Simulation summary

Compound  Space group  Case  Theory  Remark  Result
Sc1 Sn2 V1  #31  ferromagnetic (001) sheets with alternating magnetization  DFT-PBEsol  -  atomic volume 20.6 Å³ per atom
ordered Mg0.5Cd0.5S0.5Se0.5  #160  -  DFT-PBEsol  without LO-TO splitting  highest Γ-point phonon frequency 338 cm-1
Al1 Bi2 Ga2 N5  #119  -  DFT-PBEsol  -  atomic volume 14.3 Å³ per atom
ordered In0.5Ga0.25Al0.25Sb  #160  -  DFT-PBEsol  -  c44 21.55 GPa; Poisson's ratio from the Hill-averaged bulk and shear moduli 0.284; HV (empirical estimate) 3.561 GPa; longitudinal wave speed cL in a polycrystal 3.836 km s⁻¹; vt (polycrystal) 2.106 km s⁻¹; Debye temperature from elastic wave velocities 220.7 K
ScAl3O6  Pm  on the lattice of GaAl3O6  mBJ  -  CBM effective mass 2.38 m0
Br6 Rb2 Sb1  #225  -  DFT-PBEsol  -  density of electronic states g(E) within roughly 0.2 eV on either side of the Fermi level 0.319 states/eV per atom
C3 Pb2 Si3 Sn2  #160  -  DFT (LDA)  -  atomic volume 17.7 Å³ per atom
Ge1 Hf1 Ni1  #216  (001) plane strained biaxially by +1%  MACE-MPA-0+D3(BJ) (machine-learned potential)  -  E(ε) − E(0) 2.652 meV atom⁻¹; ⟨σ∥⟩ (tension positive) 2.571 GPa